First-principles data

Crystal & Symmetry & Functional & Volume [Å³ per atom] \\
\hline
Ca$_3$LaIr & C2/m, #12 & r2SCAN & 34.8 \\
Ga$_2$Al$_2$GeO$_8$ & C2/m, #12 & r2SCAN & 10.5 \\